Calculated properties

1. (1 0 1)-oriented Ta4FeZn surface [P4/mcc], thickness t = 3.9 Å: DFT-r2SCAN density of states within about 0.2 eV of the Fermi level 1.056 states/eV per atom
2. (1 0 0)-oriented ZrAu2Al2 surface [P4/nmm], thickness t = 4.1 Å: HISS density of states within about 0.2 eV of the Fermi level 0.547 states/eV per atom
3. (1 0 1)-oriented ordered CoGe0.2Si0.8 surface [P4/m], thickness t = 9.7 Å: DFT-HSE06 density of states within about 0.2 eV of the Fermi level 0.315 states/eV per atom
4. (1 1 0)-oriented Rh2CoAl3 surface [P4/mmm], thickness t = 8.3 Å: HISS density of states within about 0.2 eV of the Fermi level 0.219 states/eV per atom, spin polarisation near the Fermi level 0.80 %, largest spin moment on one atom 1.652 μB